DFT results

| crystal | space group | system | method | strain perpendicular to the (0001) plane [%] |
|---|---|---|---|---|
| PdCo₃GeSi₃ | R3 | +2% (0001) biaxial strain | PBE | -1.474 |